DFT results

Ag<sub>2</sub>VAsO<sub>6</sub> in No. 2; r2SCAN; formation energy per atom: -1.42 eV per atom
ThSi2-type YSi<sub>2</sub> in No. 141, uniaxial [100] strain of -3%; MVS; density of states within about 0.2 eV of the Fermi energy: 0.339 states/eV per atom
MgNiP in No. 187; PBEsol; density of states within about 0.2 eV of the Fermi energy: 0.401 states/eV per atom; average electron speed at the Fermi level: 7.029 10⁵ m/s; Hill-averaged shear modulus G<sub>H</sub>: 47.27 GPa; Young's modulus (Voigt–Reuss–Hill average): 123.5 GPa; second-order elastic constant C<sub>11</sub>: 257.3 GPa; second-order elastic constant C<sub>12</sub>: 124.0 GPa
Ga<sub>3</sub>Bi<sub>3</sub>Te<sub>4</sub>Se<sub>2</sub> in No. 2; r2SCAN; formation energy per atom: -0.24 eV per atom
K2NaIrH6 in Fm-3m; LDA; bulk modulus B: 37 GPa
VAg<sub>3</sub>Cu<sub>2</sub> in No. 123; PET-MAD-S 1.6 (machine-learned potential) (remark: not the ground state); atomic volume: 14.7 Å³ per atom
SnGeSiO<sub>6</sub> in No. 149; rigid-ion Morse (force field); second-order elastic constant C<sub>44</sub>: 137.3 GPa; Voigt-Reuss-Hill Poisson ratio ν<sub>VRH</sub>: 0.268; longitudinal acoustic velocity (polycrystalline average): 8.517 km/s; aggregate shear-wave velocity V<sub>S</sub>: 4.797 km/s; Debye temperature derived from elastic moduli: 739.9 K
SrPtSiGe<sub>2</sub> in No. 42; HSEsol; calculated E<sub>gap</sub>: 0.00 eV
Ni<sub>5</sub>Al in No. 65, uniaxial [001] strain of -3%; EAM (force field) (remark: without LO-TO splitting); highest-frequency Γ mode without LO–TO splitting: 365 cm^-1
HfZrTiN<sub>3</sub> in No. 156; HSE06; density of states within about 0.2 eV of the Fermi energy: 0.295 states/eV per atom
BaIrPdO<sub>6</sub> in No. 149; HSE06; formation energy per atom: -1.06 eV per atom
HfNb<sub>2</sub>O<sub>4</sub> in No. 141; PET-OMat-S (machine-learned potential); Voigt-Reuss-Hill Poisson ratio ν<sub>VRH</sub>: 0.386; longitudinal acoustic velocity (polycrystalline average): 5.322 km/s; aggregate shear-wave velocity V<sub>S</sub>: 2.298 km/s; Debye temperature derived from elastic moduli: 341.5 K
RuAl5 in P-3m1; PET-OMat-S (machine-learned potential) (remark: without LO-TO splitting); highest-frequency Γ mode without LO–TO splitting: 349 cm^-1
CoAsS in No. 31, sheared by +3.6% between the [010] and [001] axes; r2SCAN; lowest zone-center optical phonon frequency (negative if imaginary): 161.2 cm^-1
Ga<sub>4</sub>Al<sub>3</sub>PAs<sub>6</sub> in No. 160; rSCAN; calculated E<sub>gap</sub>: 1.32 eV
AgAl3As2Te2 in P-4m2, -0.8% biaxial strain in the (100) plane; HSE06; calculated E<sub>gap</sub>: 1.52 eV
ordered Hf<sub>0.5</sub>Zr<sub>0.5</sub>GeO<sub>4</sub> in No. 8; r2SCAN (remark: without LO-TO splitting); highest-frequency Γ mode without LO–TO splitting: 797 cm^-1
Ag<sub>2</sub>CuVTe<sub>4</sub> in No. 111; OFR2 (remark: doubtful); m<sub>e</sub>*: 2.00 mₑ
Al<sub>3</sub>InSnO<sub>8</sub> in No. 8; r2SCAN; atomic volume: 11.6 Å³ per atom
Na<sub>2</sub>Mg<sub>2</sub>PBi in No. 99; PBEsol; m<sub>e</sub>*: 0.09 mₑ
MgNiPtZn in No. 216, with the lattice vectors of MgIrPtZn; LDA (remark: doubtful); average electron speed at the Fermi level: 5.490 10⁵ m/s
cubic TiAl<sub>3</sub>, uniaxial [110] strain of +1%; HSE06 (remark: without LO-TO splitting); highest-frequency Γ mode without LO–TO splitting: 353 cm^-1
YRh<sub>2</sub>Ga<sub>3</sub> in No. 191; r2SCAN; formation energy per atom: -0.80 eV per atom
Zr3PdPt2Zn3In3 in Imm2; r2SCAN+SOC; density of states within about 0.4 eV of the Fermi energy: 0.350 states/eV per atom